Calculated properties

Within r2SCAN+rVV10, AgSc₅Se₈ (F-43m, cubic) is found to have an Ag 4d electron count per atom (filled states) of 9.8, an occupied Ag 4d band center relative to the valence band maximum of -3.00 eV, a Sc 3d electron count per atom (filled states) of 1.6, a Se 4p electron count per atom (filled states) of 4.8 and an occupied Se 4p band center relative to the valence band maximum of -2.26 eV.

Within r²SCAN, Mg₄IrPdSi₂ (P-6m2, hexagonal) is found to have an Ir 5d electron count per atom (filled states) of 8.4, a DOS-weighted average of E − EF over occupied Ir 5d states of -3.31 eV, a Pd 4d electron count per atom (filled states) of 9.4, a DOS-weighted average of E − EF over occupied Pd 4d states of -4.44 eV, a Si 3p electron count per atom (filled states) of 3.6 and a DOS-weighted average of E − EF over occupied Si 3p states of -3.67 eV.

BaSbO₂Cl (Cmcm, orthorhombic) was studied in r²SCAN, where its O 2p electron count per atom (filled states) equals 5.1, its occupied O 2p band center relative to the valence band maximum equals -3.00 eV, its Cl 3p electron count per atom (filled states) equals 5.8 and its occupied Cl 3p band center relative to the valence band maximum equals -2.67 eV.

Within r2SCAN+rVV10, La5Sb2Te2 (Cmce) is found to have a Sb 5p electron count per atom (filled states) of 3.5, a DOS-weighted average of E − EF over occupied Sb 5p states of -2.74 eV, a Te 5s electron count per atom (filled states) of 1.6, a DOS-weighted average of E − EF over occupied Te 5s states of -12.08 eV, a Te 5p electron count per atom (filled states) of 4.3 and a DOS-weighted average of E − EF over occupied Te 5p states of -3.88 eV.

Ta₆PtSn (Pm-3, cubic) was studied in r²SCAN, where its Sn 5p electron count per atom (filled states) equals 2.9 and its DOS-weighted average of E − EF over occupied Sn 5p states equals -4.10 eV.

Within r²SCAN, MgZnGa (C2/m, monoclinic) is found to have a Zn 3d electron count per atom (filled states) of 10, a DOS-weighted average of E − EF over occupied Zn 3d states of -7.88 eV, a Ga 4s electron count per atom (filled states) of 1.5, a DOS-weighted average of E − EF over occupied Ga 4s states of -6.77 eV, a Ga 4p electron count per atom (filled states) of 3.3 and a DOS-weighted average of E − EF over occupied Ga 4p states of -3.36 eV.

Within r²SCAN, ScNi₂Sn (P6₃/mmc, hexagonal) is found to have a Sn 5p electron count per atom (filled states) of 3.3 and a DOS-weighted average of E − EF over occupied Sn 5p states of -3.62 eV.

Within r²SCAN, Y₂Cu₇Al (P-4m2, tetragonal) is found to have an Y 4d electron count per atom (filled states) of 2.2, a DOS-weighted average of E − EF over occupied Y 4d states of -2.45 eV, a Cu 3d electron count per atom (filled states) of 9.7, a DOS-weighted average of E − EF over occupied Cu 3d states of -3.24 eV, an Al 3p electron count per atom (filled states) of 2.6 and a DOS-weighted average of E − EF over occupied Al 3p states of -3.15 eV.

C₁₂H₈F₂N₂ (P2₁/c, monoclinic) was studied in r2SCAN+rVV10, where its C 2p electron count per atom (filled states) equals 2.7, its occupied C 2p band center relative to the valence band maximum equals -4.95 eV, its H 1s electron count per atom (filled states) equals 0.7, its occupied H 1s band center relative to the valence band maximum equals -5.83 eV, its N 2p electron count per atom (filled states) equals 3.2 and its occupied N 2p band center relative to the valence band maximum equals -4.20 eV.

Within r²SCAN, Ta2FePdSn2 (I-42d) is found to have a Sn 5s electron count per atom (filled states) of 1.3, an occupied Sn 5s band center relative to the valence band maximum of -7.99 eV, a Sn 5p electron count per atom (filled states) of 3.0 and an occupied Sn 5p band center relative to the valence band maximum of -3.01 eV.

Within r²SCAN, YNiCu₁₁ (C2/m, monoclinic) is found to have an Y 4d electron count per atom (filled states) of 2.2, a DOS-weighted average of E − EF over occupied Y 4d states of -3.04 eV, a Ni 3d electron count per atom (filled states) of 9.0, a DOS-weighted average of E − EF over occupied Ni 3d states of -1.68 eV, a Cu 3d electron count per atom (filled states) of 9.8 and a DOS-weighted average of E − EF over occupied Cu 3d states of -3.10 eV.

Within r²SCAN, Ba2RhTeO6 (R-3m) is found to have a Te 5p electron count per atom (filled states) of 1.4, an occupied Te 5p band center relative to the valence band maximum of -7.43 eV, an O 2p electron count per atom (filled states) of 5.0 and an occupied O 2p band center relative to the valence band maximum of -4.50 eV.

TiGaAl4 (Cmc21) was studied in r²SCAN, where its Al 3p electron count per atom (filled states) equals 2.1 and its DOS-weighted average of E − EF over occupied Al 3p states equals -4.21 eV.

Na2ScInO4 (P2/m) was studied in r²SCAN, where its Sc 3d electron count per atom (filled states) equals 1.2, its occupied Sc 3d band center relative to the valence band maximum equals -2.07 eV, its In 5s electron count per atom (filled states) equals 0.6, its occupied In 5s band center relative to the valence band maximum equals -4.39 eV, its In 5p electron count per atom (filled states) equals 0.7 and its occupied In 5p band center relative to the valence band maximum equals -2.65 eV.

Within r²SCAN, Ca₂CuGa₃ (Cm, monoclinic) is found to have a Cu 3d electron count per atom (filled states) of 9.8, a DOS-weighted average of E − EF over occupied Cu 3d states of -3.06 eV, a Ga 4s electron count per atom (filled states) of 1.3, a DOS-weighted average of E − EF over occupied Ga 4s states of -6.35 eV, a Ga 4p electron count per atom (filled states) of 2.7 and a DOS-weighted average of E − EF over occupied Ga 4p states of -2.46 eV.

Y₃AlN₂ (P6₃/mmc, hexagonal) was studied in r²SCAN, where its Y 4d electron count per atom (filled states) equals 1.6, its DOS-weighted average of E − EF over occupied Y 4d states equals -2.67 eV, its Al 3p electron count per atom (filled states) equals 2.2, its DOS-weighted average of E − EF over occupied Al 3p states equals -1.43 eV, its N 2p electron count per atom (filled states) equals 4.1 and its DOS-weighted average of E − EF over occupied N 2p states equals -3.39 eV.

Within r2SCAN+rVV10, Tl2YGaCl6 (R-3) is found to have a Ga 4p electron count per atom (filled states) of 0.8, a Cl 3p electron count per atom (filled states) of 5.4 and an occupied Cl 3p band center relative to the valence band maximum of -2.38 eV.

Pb₃ZrF₁₀ (Cmcm, orthorhombic) was studied in r²SCAN, where its Pb 6s electron count per atom (filled states) equals 1.9, its occupied Pb 6s band center relative to the valence band maximum equals -4.17 eV, its Pb 6p electron count per atom (filled states) equals 0.6, its occupied Pb 6p band center relative to the valence band maximum equals -3.22 eV, its Zr 4d electron count per atom (filled states) equals 1.5 and its occupied Zr 4d band center relative to the valence band maximum equals -3.73 eV.

Within r²SCAN, LaCeNi2Ge4 (Amm2) is found to have a Ce 4f electron count per atom (filled states) of 1.1, a DOS-weighted average of E − EF over occupied Ce 4f states of -0.42 eV, a Ni 3d electron count per atom (filled states) of 8.9, a DOS-weighted average of E − EF over occupied Ni 3d states of -2.21 eV, a Ge 4s electron count per atom (filled states) of 1.4 and a DOS-weighted average of E − EF over occupied Ge 4s states of -8.85 eV.

Within r²SCAN, RhGa3 (P42/mnm) is found to have a Rh 4d electron count per atom (filled states) of 8.4, a DOS-weighted average of E − EF over occupied Rh 4d states of -3.78 eV, a Ga 4s electron count per atom (filled states) of 1.1, a DOS-weighted average of E − EF over occupied Ga 4s states of -6.83 eV, a Ga 4p electron count per atom (filled states) of 1.9 and a DOS-weighted average of E − EF over occupied Ga 4p states of -4.15 eV.

Within r²SCAN, Y₂ScPd (P4/mmm, tetragonal) is found to have an Y 4d electron count per atom (filled states) of 2.1, a DOS-weighted average of E − EF over occupied Y 4d states of -1.62 eV, a Sc 3d electron count per atom (filled states) of 1.7, a DOS-weighted average of E − EF over occupied Sc 3d states of -0.81 eV, a Pd 4d electron count per atom (filled states) of 9.3 and a DOS-weighted average of E − EF over occupied Pd 4d states of -3.45 eV.

Within r²SCAN, YCo₂Ga₅ (Immm, orthorhombic) is found to have an Y 4d electron count per atom (filled states) of 2.0, a DOS-weighted average of E − EF over occupied Y 4d states of -2.48 eV, a Co 3d electron count per atom (filled states) of 8.0, a DOS-weighted average of E − EF over occupied Co 3d states of -1.55 eV, a Ga 4s electron count per atom (filled states) of 1.1 and a DOS-weighted average of E − EF over occupied Ga 4s states of -6.72 eV.

Yb2Zr4O11 (Cm) was studied in r²SCAN, where its Yb 5d electron count per atom (filled states) equals 1.1, its occupied Yb 5d band center relative to the valence band maximum equals -3.17 eV, its Yb 4f electron count per atom (filled states) equals 13.1, its occupied Yb 4f band center relative to the valence band maximum equals -1.17 eV, its Zr 4d electron count per atom (filled states) equals 1.7 and its occupied Zr 4d band center relative to the valence band maximum equals -3.56 eV.

Within r²SCAN, Pt₉CuSn₂ (P4/mmm, tetragonal) is found to have a Pt 5d electron count per atom (filled states) of 9.0, a DOS-weighted average of E − EF over occupied Pt 5d states of -3.34 eV, a Cu 3d electron count per atom (filled states) of 9.7, a DOS-weighted average of E − EF over occupied Cu 3d states of -1.97 eV, a Sn 5s electron count per atom (filled states) of 1.4 and a DOS-weighted average of E − EF over occupied Sn 5s states of -8.11 eV.

CaFeV(P2O7)2 (P1) was studied in r2SCAN+U, where its Fe 3d electron count per atom (filled states) equals 5.6, its occupied Fe 3d band center relative to the valence band maximum equals -7.25 eV, its V 3d electron count per atom (filled states) equals 3.0, its occupied V 3d band center relative to the valence band maximum equals -2.27 eV, its P 3p electron count per atom (filled states) equals 1.1 and its occupied P 3p band center relative to the valence band maximum equals -6.87 eV.

Within r2SCAN+rVV10, C17H10Br2F2N6 (P21/m) is found to have a C 2p electron count per atom (filled states) of 2.7, an occupied C 2p band center relative to the valence band maximum of -5.31 eV, a H 1s electron count per atom (filled states) of 0.7, an occupied H 1s band center relative to the valence band maximum of -6.45 eV, a N 2p electron count per atom (filled states) of 3.0 and an occupied N 2p band center relative to the valence band maximum of -5.13 eV.

Within r²SCAN, Er5Pt2Bi (I4/mcm) is found to have a Bi 6p electron count per atom (filled states) of 3.8 and a DOS-weighted average of E − EF over occupied Bi 6p states of -3.09 eV.

C₆H₁₀CdN₄O₈S₂ (P2₁/c, monoclinic) was studied in r2SCAN+rVV10, where its Cd 4d electron count per atom (filled states) equals 10, its occupied Cd 4d band center relative to the valence band maximum equals -5.96 eV, its C 2p electron count per atom (filled states) equals 2.8, its occupied C 2p band center relative to the valence band maximum equals -4.42 eV, its O 2p electron count per atom (filled states) equals 4.9 and its occupied O 2p band center relative to the valence band maximum equals -3.08 eV.

Within r²SCAN, Mn3NiRh2As3 (Amm2) is found to have a Mn 3d electron count per atom (filled states) of 5.5, a DOS-weighted average of E − EF over occupied Mn 3d states of -3.29 eV, a Ni 3d electron count per atom (filled states) of 8.9, a DOS-weighted average of E − EF over occupied Ni 3d states of -2.32 eV, a Rh 4d electron count per atom (filled states) of 8.3 and a DOS-weighted average of E − EF over occupied Rh 4d states of -3.12 eV.

Within r²SCAN, Sr₆ZnNb₂O₁₂ (C2/m, monoclinic) is found to have a Zn 3d electron count per atom (filled states) of 9.9, an occupied Zn 3d band center relative to the valence band maximum of -4.29 eV, a Nb 4d electron count per atom (filled states) of 2.6, an occupied Nb 4d band center relative to the valence band maximum of -4.39 eV, an O 2p electron count per atom (filled states) of 5.2 and an occupied O 2p band center relative to the valence band maximum of -2.46 eV.

BiIrS (Pca2₁, orthorhombic) was studied in r²SCAN, where its S 3p electron count per atom (filled states) equals 4.4 and its occupied S 3p band center relative to the valence band maximum equals -4.32 eV.

InVTe₂O₈ (P2₁/c, monoclinic) was studied in r2SCAN+rVV10, where its Te 5s electron count per atom (filled states) equals 1.4, its occupied Te 5s band center relative to the valence band maximum equals -7.91 eV, its Te 5p electron count per atom (filled states) equals 1.8, its occupied Te 5p band center relative to the valence band maximum equals -4.14 eV, its O 2p electron count per atom (filled states) equals 4.9 and its occupied O 2p band center relative to the valence band maximum equals -2.47 eV.